With WC, we obtain for CsRbLiInH$_{6}$ (space group P3m1) (under biaxial strain of +1.6% in the (0001) plane) a computed direct gap E$_{g}$,dir of 1.519 eV. With DFT-PBEsol, we obtain for Be$_{4}$MgSe$_{4}$Te (space group Imm2) a m$_{e}$* of 0.41 m₀. Calculations on SrMg2P2 (space group P-3m1) (+2.4% uniaxial strain along [0001]) with DFT-PBEsol yield a mean atomic volume of 23 A^3/atom. With DFT-HSE06, we obtain for Lu$_{2}$BiSbO$_{8}$ (space group C2) a calculated density of 9.057 g/cc, an average distance from each atom to its closest neighbor of 2.022 Å, a lattice parameter a of 7.006 Å, a unit-cell parameter b of 10.92 Å, a c of 5.092 Å and a lattice angle β of the conventional cell of 130.5 °. With AFQMC, we obtain for CaB$_{2}$SiO$_{6}$ (space group R$\bar{3}$) an E$_{coh}$ per atom of 6.464 eV per atom. With DFT-r2SCAN, we obtain for SrNiTeO$_{6}$ (space group P312) (under biaxial strain of +2.4% in the (0001) plane) a static dielectric constant κ of 10. Calculations on KGeSb (space group R3m) with DFT-PBEsol yield a Debye temperature (elastic) of 221.0 K. With DFT-r2SCAN, we obtain for VNi$_{2}$Si$_{3}$ (space group P$\bar{4}$m2) a density of states N(E) averaged over approximately E$_{F}$ ± 0.2 eV of 0.645 states/eV per atom.